Computed values

Crystal	Space group	System	Functional	Remark	Result
rhodium silicide	No. 62	unsupported (001) film with a thickness of 1.28 nm, made, [100] transport at 300 K, 16 atomic layers, two Si-terminated surfaces with an as-cut outer Si–Rh interlayer distance of 0.93 Å	r²SCAN	not checked against measurements	ballistic conductance per unit width for a Fermi level shift of -0.2 eV 2.70 G₀/nm; ballistic conductance per unit width for a Fermi level shift of -0.1 eV 2.63 G₀/nm; ballistic conductance per unit width for a Fermi level shift of +0.1 eV 3.35 G₀/nm; ballistic conductance per unit width for a Fermi level shift of +0.2 eV 3.84 G₀/nm
dissociation of adsorbed CH₃CH(CH₃)OH into adsorbed CH₃C(CH₃)OH and H on Rh(111) with 1.9 preadsorbed Cp ligands per nm²	-	simulation cell of 1.57 nm² in the surface plane	rev-vdW-DF2	this method missed its lab check on clean surfaces' barriers; any barrier to entering the layer is left out	transition-state energy referenced to the vapour-phase reactant 0.10 eV
intergranular diffusion of H in fcc Ir along the (321)[1̄11] symmetric tilt CSL boundary (Σ7)	-	-	RPBE	the same calculation in r2SCAN missed its lab check	energy of substitutional H relative to the lowest-energy H configuration there 0.80 eV; energy penalty for interstitial occupancy by H relative to its most stable state there 0.00 eV
gaseous RhH(C2H4)(acac)(CH3)	-	acac: acetylacetonate	ωB97X-D3(BJ)	-	molecular dipole moment 1.56 D
4H-SiC	P63mc	Be on Si's site next to P on Si's site, 4H polytype, charge 0, spin 1/2, on the hexagonal site of Si and the quasi-cubic site of Si, about C1 symmetry, nucleus: P with 4 C at 1.78 to 1.84 Å, part of the defect, 4.51 Å from the atom with the most spin	HSE06	the isotropic part lacks core polarization	isotropic ³¹P hyperfine coupling constant 0.12 MHz; anisotropic part of the ³¹P hyperfine tensor, (A∥ − a_iso)/2 1.06 MHz
zinc-blende ZnSe	F-43m	interstitial Fe, charge +1, 3 unpaired electrons, no free-carrier scattering, 1e20 defects/cm³, 300 K, relaxation-time approximation	HSE06 (partly with r2SCAN force constants) + T-matrix and Boltzmann transport	the same calculation in r2SCAN missed its lab check on dopants that give free carriers; the defect's scattering is probably a little low; leaves out scattering by the defect's spin or reorientation	upper cutoff frequency for 50% of the cumulative phonon thermal conductivity 1.3 THz; phonon mean free path at 50% cumulative thermal conductivity 100 nm
GaAs (F-43m) with Sn on 6.25% of the As sites (1.4×10²¹ cm⁻³)	-	periodic array of neutral dopants, at the undoped r2SCAN lattice, no spin-orbit coupling	LAK on r2SCAN geometries	not checked against measurements	unfolded spectral weight at the Fermi wave vector k_F 57 %; Sn-projected weight of the band at E_F 20 %; Fermi-surface band character from the original atom on the dopant site, before substitution 4.4 %
HfSSe-on-HfSe₂ bilayer, AbC CbA stacked, with the HfSSe layer ordered Se-Hf-S upward	-	stacking listed bottom to top, anions in uppercase, layers strained to a common in-plane lattice constant	HSE06-D3(BJ) on r2SCAN+rVV10 geometries	not checked against measurements; sensitive to the layer spacing, which this method didn't relax	E_tot − E_tot(AbC AcB stacking) 114.90 meV per unit cell